Calculations on a freestanding sheet of In<sub>2</sub>BrI (Amm2, #38) (1 monolayer) with HSE06@PBE yield a theoretical band gap E<sub>g</sub> of 2.52 eV. With PBEsol, we obtain for a (010)-oriented Nb<sub>2</sub>WMo<sub>2</sub> surface (Fmm2, #42) (6.8 Å thin film) a work function φ of 4.37 eV.